Relaxed structures from a DFT study of C on O's site next to C on O's site in HfO2 (Pca21); at a 4-fold site of O

They can include metastable forms, forms that only their symmetry keeps from distorting, and reference structures, such as a clean host or a free molecule. Many lattices were held, and may come from another functional. Learned potentials proposed many of the starting structures, and made any amorphous part.

A supercell with the defect (2 C, 32 Hf and 62 O atoms), relaxed in r2SCAN:
96
Lattice="10.4922 0 0 0 5.0301 10.1176 5.2461 -10.0602 0" pbc="T T T"
Hf 8.051 -1.17 0.039
Hf 5.426 -8.862 0.062
Hf 2.779 -1.188 0.055
O 11.878 -5.229 1.207
O 4.013 -4.813 1.228
O 6.655 -5.209 1.252
O 9.272 -4.825 1.258
O 6.66 -0.176 1.268
O 4.036 0.195 1.257
O 9.29 0.206 1.301
O 1.421 -0.184 1.454
O 5.962 -7.864 1.818
O 11.181 -7.899 1.818
O 8.572 -7.199 1.792
O 13.808 -7.173 1.792
O 5.988 -2.851 1.784
O 11.189 -2.849 1.835
O 3.338 -2.166 1.859
O 8.598 -2.134 1.866
Hf 5.069 -6.16 2.488
Hf 10.321 -6.197 2.504
Hf 7.72 -3.857 2.527
Hf 12.933 -3.868 2.501
Hf 5.104 -1.158 2.497
Hf 7.696 1.198 2.532
Hf 10.327 -1.144 2.624
Hf 2.473 1.251 2.611
O 11.715 -5.27 3.759
O 6.492 -5.228 3.779
O 9.114 -4.85 3.79
O 3.864 -4.792 3.758
O 6.456 -0.194 3.793
O 3.854 0.159 3.783
O 9.01 0.195 3.823
O 7.101 -7.851 4.326
O 9.759 -7.232 4.304
O 14.998 -7.082 4.26
O 4.712 -2.223 4.292
O 12.414 -7.891 4.361
O 12.48 -3.016 4.394
O 7.227 -2.917 4.365
O 9.809 -2.172 4.38
C 11.658 -0.307 4.507
Hf 13.274 -6.154 5.022
Hf 8.046 -6.217 5.056
Hf 5.455 -3.918 5.059
Hf 10.673 -3.889 5.06
Hf 2.99 -1.355 5.057
Hf 8.001 -1.191 5.062
Hf 5.415 1.161 5.054
Hf 10.404 1.338 5.223
C 11.849 -0.192 5.862
O 11.874 -5.257 6.327
O 9.266 -4.855 6.329
O 14.501 -4.844 6.321
O 6.636 -0.215 6.328
O 4.083 0.152 6.319
O 6.646 -5.263 6.357
O 9.166 0.163 6.375
O 3.335 2.817 6.848
O 8.633 2.808 6.784
O 5.953 -2.898 6.882
O 11.185 -2.889 6.886
O 8.55 -2.196 6.887
O 5.946 2.157 6.888
O 3.364 -2.212 6.96
O 0.694 2.203 6.989
Hf 2.427 1.098 7.481
Hf 10.297 -6.216 7.604
Hf 15.554 -6.159 7.637
Hf 7.692 -3.877 7.612
Hf 12.92 -3.883 7.605
Hf 5.102 -1.187 7.608
Hf 10.277 -1.204 7.568
Hf 7.674 1.177 7.59
O 11.724 -0.214 8.739
O 3.843 0.194 8.816
O 6.457 -5.231 8.943
O 11.7 -5.234 8.86
O 9.07 -4.856 8.863
O 14.32 -4.834 8.877
O 6.48 -0.187 8.856
O 9.1 0.206 8.859
O 7.173 -2.86 9.411
O 12.414 -2.874 9.415
O 4.571 -2.152 9.448
O 9.792 -2.16 9.396
O 1.945 2.133 9.43
O 7.176 2.183 9.398
O 4.534 2.882 9.438
O 9.779 2.874 9.426
Hf 10.653 -3.864 10.116
Hf 8.041 -1.153 10.106
Hf 13.29 -1.166 10.077
Hf 5.419 1.185 10.106
Hf 10.685 1.179 10.084

A supercell with the defect (2 C, 32 Hf and 62 O atoms), relaxed in HSE06:
96
Lattice="10.4922 0 0 0 5.0301 10.1176 5.2461 -10.0602 0" pbc="T T T"
Hf 10.654 -8.891 0.004
Hf 8.051 -1.176 0.045
Hf 5.425 -8.856 0.07
Hf 2.78 -1.192 0.059
O 11.893 -5.218 1.211
O 4.028 -4.826 1.234
O 6.667 -5.199 1.259
O 9.285 -4.836 1.263
O 6.673 -0.168 1.271
O 4.05 0.181 1.254
O 9.301 0.195 1.302
O 1.431 -0.175 1.464
O 5.973 -7.853 1.805
O 11.191 -7.889 1.806
O 8.584 -7.209 1.781
O 13.819 -7.187 1.781
O 5.998 -2.841 1.773
O 11.198 -2.84 1.824
O 3.347 -2.179 1.842
O 8.608 -2.145 1.855
Hf 5.071 -6.166 2.5
Hf 10.324 -6.2 2.514
Hf 7.722 -3.854 2.536
Hf 12.936 -3.864 2.509
Hf 5.105 -1.161 2.504
Hf 7.696 1.201 2.538
Hf 10.326 -1.15 2.625
Hf 2.479 1.259 2.612
O 11.705 -5.261 3.766
O 6.48 -5.216 3.785
O 9.103 -4.86 3.794
O 3.852 -4.807 3.763
O 6.445 -0.186 3.797
O 3.845 0.152 3.781
O 9.001 0.183 3.822
O 12.405 -7.883 4.348
O 7.098 -7.841 4.309
O 9.751 -7.242 4.293
O 14.987 -7.099 4.252
O 4.695 -2.233 4.282
O 12.471 -3.004 4.379
O 7.216 -2.904 4.353
O 9.803 -2.18 4.368
C 11.653 -0.303 4.52
Hf 13.275 -6.16 5.03
Hf 8.046 -6.221 5.063
Hf 5.453 -3.91 5.068
Hf 10.675 -3.883 5.068
Hf 2.982 -1.349 5.06
Hf 8.001 -1.193 5.067
Hf 5.414 1.163 5.061
Hf 10.404 1.335 5.236
C 11.858 -0.178 5.87
O 11.889 -5.243 6.33
O 9.279 -4.865 6.331
O 14.514 -4.856 6.324
O 6.645 -0.206 6.332
O 4.093 0.145 6.322
O 6.658 -5.249 6.362
O 9.172 0.157 6.381
O 3.343 2.807 6.836
O 8.642 2.795 6.774
O 5.962 -2.886 6.872
O 11.192 -2.878 6.877
O 3.373 -2.223 6.945
O 8.559 -2.206 6.874
O 5.955 2.168 6.876
O 0.704 2.218 6.974
Hf 2.425 1.103 7.49
Hf 10.298 -6.219 7.609
Hf 15.555 -6.162 7.644
Hf 7.692 -3.871 7.618
Hf 12.921 -3.877 7.611
Hf 5.1 -1.189 7.613
Hf 10.273 -1.21 7.579
Hf 7.673 1.179 7.596
O 11.709 -0.202 8.742
O 3.829 0.181 8.819
O 6.445 -5.221 8.949
O 11.685 -5.222 8.863
O 9.056 -4.868 8.863
O 14.305 -4.848 8.877
O 6.466 -0.177 8.861
O 9.086 0.194 8.866
O 12.406 -2.863 9.403
O 7.164 -2.849 9.401
O 4.562 -2.165 9.435
O 9.781 -2.172 9.384
O 1.935 2.143 9.419
O 7.166 2.194 9.387
O 4.525 2.87 9.425
O 9.771 2.862 9.414
Hf 8.039 -1.155 10.114
Hf 13.292 -1.171 10.086
Hf 5.419 1.189 10.115
Hf 10.685 1.182 10.092

A supercell with the defect (2 C, 32 Hf and 62 O atoms), relaxed in PBEsol:
96
Lattice="10.4922 0 0 0 5.0301 10.1176 5.2461 -10.0602 0" pbc="T T T"
Hf 8.053 -1.17 0.041
Hf 5.427 -8.862 0.061
Hf 2.78 -1.188 0.054
O 11.876 -5.23 1.211
O 4.01 -4.808 1.229
O 6.653 -5.209 1.254
O 9.271 -4.824 1.261
O 6.66 -0.176 1.273
O 4.034 0.198 1.263
O 9.289 0.209 1.308
O 1.421 -0.183 1.456
O 5.963 -7.864 1.817
O 11.181 -7.901 1.816
O 8.57 -7.2 1.79
O 13.808 -7.17 1.789
O 5.99 -2.852 1.78
O 11.19 -2.847 1.831
O 3.338 -2.164 1.859
O 8.6 -2.131 1.868
Hf 5.068 -6.157 2.481
Hf 10.319 -6.197 2.501
Hf 7.72 -3.857 2.524
Hf 12.93 -3.868 2.497
Hf 5.104 -1.156 2.494
Hf 7.696 1.199 2.53
Hf 10.331 -1.138 2.627
Hf 2.468 1.249 2.615
O 11.715 -5.271 3.763
O 6.496 -5.233 3.781
O 3.866 -4.789 3.76
O 9.116 -4.848 3.795
O 6.457 -0.196 3.797
O 3.852 0.156 3.79
O 9.009 0.199 3.83
O 7.098 -7.86 4.334
O 9.755 -7.233 4.299
O 14.999 -7.081 4.252
O 4.715 -2.224 4.288
O 12.413 -7.89 4.359
O 12.48 -3.018 4.393
O 7.23 -2.921 4.364
O 9.816 -2.165 4.386
C 11.653 -0.312 4.509
Hf 13.276 -6.151 5.018
Hf 8.048 -6.218 5.055
Hf 5.457 -3.921 5.057
Hf 10.674 -3.892 5.058
Hf 2.995 -1.36 5.057
Hf 8.003 -1.191 5.06
Hf 5.416 1.16 5.052
Hf 10.4 1.344 5.226
C 11.846 -0.194 5.869
O 11.872 -5.26 6.331
O 9.264 -4.854 6.334
O 14.498 -4.842 6.325
O 6.637 -0.215 6.332
O 4.081 0.154 6.322
O 6.644 -5.266 6.362
O 9.168 0.162 6.379
O 3.336 2.816 6.846
O 8.638 2.806 6.774
O 5.953 -2.9 6.878
O 11.187 -2.89 6.882
O 8.551 -2.195 6.886
O 5.947 2.156 6.886
O 3.362 -2.209 6.961
O 0.692 2.203 6.991
Hf 2.421 1.092 7.474
Hf 10.294 -6.217 7.603
Hf 15.552 -6.155 7.636
Hf 7.69 -3.877 7.61
Hf 12.917 -3.886 7.604
Hf 5.102 -1.186 7.606
Hf 10.28 -1.203 7.565
Hf 7.674 1.178 7.587
O 11.725 -0.217 8.746
O 3.844 0.197 8.817
O 6.458 -5.232 8.947
O 11.701 -5.236 8.865
O 9.07 -4.855 8.868
O 14.321 -4.831 8.883
O 6.482 -0.188 8.86
O 9.102 0.208 8.863
O 7.171 -2.861 9.407
O 12.413 -2.876 9.413
O 9.793 -2.159 9.394
O 4.571 -2.149 9.447
O 1.945 2.131 9.426
O 7.176 2.183 9.395
O 4.534 2.885 9.438
O 9.778 2.875 9.423
Hf 10.653 -3.865 10.114
Hf 8.043 -1.153 10.103
Hf 13.291 -1.164 10.073
Hf 5.421 1.185 10.102
Hf 10.687 1.179 10.081

A supercell with the defect (2 C, 32 Hf and 62 O atoms), relaxed in RPBE:
96
Lattice="10.4922 0 0 0 5.0301 10.1176 5.2461 -10.0602 0" pbc="T T T"
Hf 2.779 -1.187 0.048
Hf 8.054 -1.164 0.032
Hf 5.428 -8.867 0.054
O 6.639 -5.226 1.241
O 11.86 -5.246 1.196
O 3.994 -4.794 1.218
O 9.256 -4.809 1.246
O 6.645 -0.19 1.261
O 4.016 0.215 1.259
O 9.275 0.221 1.297
O 1.41 -0.199 1.446
O 5.939 -7.891 1.85
O 11.163 -7.919 1.838
O 8.551 -7.185 1.809
O 13.789 -7.15 1.813
O 5.971 -2.872 1.803
O 11.172 -2.864 1.85
O 3.32 -2.148 1.885
O 8.582 -2.113 1.889
Hf 5.067 -6.155 2.473
Hf 10.316 -6.194 2.49
Hf 7.719 -3.858 2.515
Hf 12.927 -3.872 2.487
Hf 5.102 -1.156 2.488
Hf 7.695 1.198 2.52
Hf 10.334 -1.136 2.623
Hf 2.466 1.237 2.609
O 11.727 -5.284 3.749
O 3.881 -4.77 3.747
O 6.511 -5.249 3.769
O 9.13 -4.837 3.782
O 6.474 -0.206 3.784
O 3.863 0.167 3.785
O 9.03 0.216 3.817
O 9.772 -7.216 4.32
O 15.021 -7.05 4.284
O 4.741 -2.203 4.315
O 7.112 -7.882 4.357
O 12.491 -3.033 4.412
O 7.249 -2.942 4.387
O 9.825 -2.152 4.401
O 7.188 2.155 4.383
C 11.663 -0.325 4.491
Hf 8.048 -6.216 5.047
Hf 13.275 -6.145 5.015
Hf 5.459 -3.927 5.049
Hf 10.671 -3.894 5.05
Hf 8.001 -1.188 5.05
Hf 5.418 1.158 5.044
Hf 2.995 -1.363 5.056
Hf 10.413 1.333 5.193
C 11.833 -0.222 5.86
O 11.853 -5.273 6.32
O 9.247 -4.839 6.324
O 14.483 -4.82 6.315
O 6.623 -0.228 6.321
O 4.067 0.165 6.311
O 6.631 -5.283 6.352
O 9.154 0.181 6.359
O 8.608 2.843 6.815
O 5.935 -2.919 6.902
O 11.172 -2.904 6.9
O 8.536 -2.174 6.907
O 5.927 2.139 6.906
O 3.318 2.833 6.868
O 3.342 -2.184 6.991
O 11.162 2.173 7.006
Hf 10.289 -1.188 7.539
Hf 2.425 1.087 7.459
Hf 10.293 -6.214 7.596
Hf 15.552 -6.158 7.626
Hf 7.691 -3.878 7.603
Hf 12.918 -3.888 7.598
Hf 5.105 -1.184 7.601
Hf 7.674 1.182 7.581
O 11.745 -0.233 8.728
O 6.499 -0.202 8.847
O 3.861 0.215 8.806
O 9.122 0.224 8.844
O 11.718 -5.251 8.855
O 6.474 -5.247 8.937
O 9.086 -4.84 8.86
O 14.342 -4.812 8.874
O 7.189 -2.879 9.432
O 12.432 -2.896 9.439
O 9.815 -2.137 9.41
O 1.963 2.115 9.443
O 7.193 2.165 9.419
O 9.797 2.895 9.447
O 4.592 -2.129 9.473
O 4.551 2.903 9.461
Hf 10.651 -3.864 10.106
Hf 8.05 -1.152 10.09
Hf 13.291 -1.161 10.062
Hf 5.42 1.18 10.093
Hf 10.687 1.178 10.068
